| Formula | Space group | Theory | Remark | Birefringence (extraordinary less ordinary index) |
|---|---|---|---|---|
| Mg2CdZnTe4 | P-4m2 | GGA-PBEsol | doubtful: two programs disagree under PBEsol | -0.048 |